At the r2SCAN+rVV10 level, LaIn4SnS8 (R3m) shows a width of the hyperbolic frequency range of 0.17 eV and an average interband dielectric loss factor ε″ over the 800–2500 nm band of 1.2.

At the r2SCAN level, rhombohedral BiInO3 (bismuth indate) (R3c) shows a dE_g/dP of -13.8 meV/GPa, a calculated ∂E_g/∂(ln V) of 1.15 eV and a bulk modulus (K) of 83.1 GPa.

At the r2SCAN level, orthorhombic SrCuCmS3 (Cmcm) shows an E_form of -1.88 eV atom⁻¹.

At the r2SCAN level, rhombohedral Mg4Zn2Al (R-3m) shows an imaginary part of the dielectric constant due to interband transitions at 3 eV of 8.2 and an imaginary part of the dielectric constant due to interband transitions at 5 eV of 1.4.

At the r2SCAN+rVV10 level, monoclinic ZnMnGa4Se8 (C2) shows an electron occupation of the 4p subshell per gallium atom of 1.7, an electron occupation of the 4p subshell per selenium atom of 4.6 and a centre of gravity of the occupied Se 4p states with respect to the top of the valence band of -2.42 eV.

At the r2SCAN level, rhombohedral Zr2SnP (R3m) shows a Zr–P nearest-neighbor distance of 2.56 Å and a Zr–Sn nearest-neighbor distance of 3.05 Å.

According to r2SCAN+rVV10, Y2Bi4S9 (P-3c1) has a valence-band hole effective mass within the ab plane of 0.41 m_0 and an effective mass of holes in the c direction of 0.47 m_0.

According to r2SCAN, orthorhombic Zn2SiO4 (zinc silicate) (Pnma) has a conduction-band effective mass of 0.35 m_0.

According to r2SCAN+U, triclinic FeAl2O4 (iron aluminate) (P1) has an electron occupation of the 3d subshell per iron atom of 6.2, a centre of gravity of the occupied Fe 3d states with respect to the top of the valence band of -3.72 eV, an electron occupation of the 3p subshell per aluminum atom of 0.7, a centre of gravity of the occupied Al 3p states with respect to the top of the valence band of -6.25 eV, an electron occupation of the 2p subshell per oxygen atom of 5.2 and a centre of gravity of the occupied O 2p states with respect to the top of the valence band of -5.21 eV.

At the r2SCAN+rVV10 shifted to the HSE06 gap level, rhombohedral LaHCl2 (R3m) shows an optical absorption edge at 1 μm⁻¹ (direct transitions only) of 5.65 eV, a calculated E_onset − E_g of 0.01 eV, an optical absorption edge at 10 μm⁻¹ (direct transitions only) of 5.70 eV, an α_dir(589 nm) of 0.00 per μm and a theoretical maximum power conversion efficiency of a 0.5 μm thick solar cell from direct absorption of 0.0 %.

According to r2SCAN, tetragonal VPd2Ag (P4/mmm) has a V–Pd nearest-neighbor distance of 2.67 Å and a closest Ag–Ag contact distance of 2.81 Å.

According to HSE06, CuSn(BO3)2 (P-1) has a calculated VBM–CBM gap of 4.06 eV.